{"compound": "P solute at the Σ5(310)[001] STGB in fcc Cu", "system": "substituting for Cu 1.1 Å from the boundary plane, one solute atom per 0.81 nm²", "method": "r²SCAN", "remark": "this method missed its lab check", "segregation energy from a substitutional site in bulk Cu (negative if bound) [eV]": -0.76}